Computed values

rev-vdW-DF2 predicts that NH₂ adsorbed on Rh(211) (slab cell with a surface area of 1.07 nm²) has a WF at 0.9 per nm² of 4.72 eV, a Δq_Bader per adsorbate (mean, negative for electron gain) at 0.9 nm⁻² of -0.24 e, a WF at 3.7 per nm² of 3.57 eV, a Δq_Bader per adsorbate (mean, negative for electron gain) at 3.7 nm⁻² of -0.26 e, a WF at 5.6 per nm² of 2.98 eV and a Δq_Bader per adsorbate (mean, negative for electron gain) at 5.6 nm⁻² of -0.27 e.